Crystal  Symmetry  System  Functional  D(E) averaged from about 0.4 eV below to about 0.4 eV above E<sub>F</sub> [states/eV per atom]
ZnInSn  F-43m, #216  lithium incorporated on the zinc sublattice, 1-in-8 replacement  HISS  0.337